First-principles data

With r2SCAN+rVV10, we obtain for F-43m InP(110) on R-3c AlF3(10-14) a W_sep of 0.742 J/m², a closest atomic contact across the interface of 2.20 angstrom and an interfacial dipole of -2.08 eV. Calculations on hexagonal BN (0001) covered by NbPd3 (101) with r2SCAN+rVV10 (remark: this method failed a lab check: work of separation) yield a W_sep of 0.934 J/m². Calculations on Fm-3m Ag(100) on I41/amd LuPO4(110) with r2SCAN+rVV10 (remark: this method failed a lab check: work of separation) yield a W_sep of 0.558 J/m². With r2SCAN+rVV10, we obtain for MgCl2 (0001) covered by SrF2 (111) a W_sep of 0.181 J/m², a closest atomic contact across the interface of 3.05 angstrom and an interfacial dipole of 0.282 eV. Calculations on Ag2MoO4 (110) covered by RbCl (110) with r2SCAN+rVV10 yield a W_sep of 0.721 J/m², a closest atomic contact across the interface of 2.43 angstrom and an interfacial dipole of -1.01 eV. Calculations on Mg2Si (111) covered by CaI2 (0001) with r2SCAN+rVV10 yield a W_sep of 0.240 J/m², a closest atomic contact across the interface of 3.18 angstrom and an interfacial dipole of -0.392 eV. Calculations on V2GaC (0001) covered by LaS (100) with r2SCAN+rVV10 yield a W_sep of 2.12 J/m², a closest atomic contact across the interface of 2.46 angstrom and a work function of LaS minus that of V2GaC of -2.90 eV. With r2SCAN+rVV10, we obtain for BP (110) covered by Fe (110), coincidence cell 2 (remark: this method failed a lab check: work of separation) a W_sep of 3.42 J/m². Calculations on MgF2 (100) covered by Zr2Si (001) with r2SCAN+rVV10 (remark: this method failed a lab check: work of separation) yield a W_sep of 0.895 J/m². Calculations on InP (110) covered by cubic CdSe (110) with r2SCAN+rVV10 yield a W_sep of 1.30 J/m², a closest atomic contact across the interface of 2.51 angstrom and an interfacial dipole of 0.0765 eV. Calculations on P63/mmc Hf(0001) on I4mm BaSrTi2O6(100) [perovskite (110)] with r2SCAN+rVV10 (remark: this method failed a lab check: work of separation) yield a W_sep of 2.75 J/m². With r2SCAN+rVV10, we obtain for LiCl (100) covered by AcH2 (111) (remark: this method failed a lab check: work of separation) a W_sep of 0.518 J/m².